[scalar-relativistic r2SCAN] an isolated pair of neutral C and Ne atoms, lowest electronic state found, spin-unrestricted: expectation value of S² (0.3 Å apart) = 2.00, expectation value of S² (0.35 Å apart) = 2.00, expectation value of S² (0.4 Å apart) = 2.00, expectation value of S² (0.45 Å apart) = 2.00, expectation value of S² (0.5 Å apart) = 2.00, expectation value of S² (0.6 Å apart) = 2.00
[scalar-relativistic r2SCAN] pair of neutral N and Al atoms in vacuum, lowest electronic state found, unrestricted calculation: expectation value of S² (1.3 Å apart) = 0.68, expectation value of S² (1.4 Å apart) = 0.69, expectation value of S² (1.5 Å apart) = 2.02